Calculated properties

[DD-r2SCAN] monoclinic HfO2 in P2_1/c, no. 14, W-vacancy pair (WHf–VO), O site, CN = 4 (Hf), d_avg = 2.20 Å, M = 2 μB (q = +2), 1 μB (q = +1), metastable at q = +2: (2+/1+) CTL above the VBM = 3.59 eV, (2+/1+) CTL below the CBM = 2.99 eV
[HSE06-D3(BJ)//r2SCAN+rVV10 with a CCSD(T) cluster correction] OH-terminated α-cristobalite SiO2(101) with 4.9 OH nm⁻² as single silanols, reaction OH* + tBuOH → OtBu* + H2O (surface group's replacement), simulation cell of area 1.63 nm² (remark: not checked against measurements): adsorption energy prior to reaction (negative values indicate binding) = -0.94 eV, net energy change from isolated reactants to isolated products = -0.19 eV, reaction energy ΔE_r before product desorption, referenced to the separated reactants = -0.80 eV, gaseous product desorption energy = 0.61 eV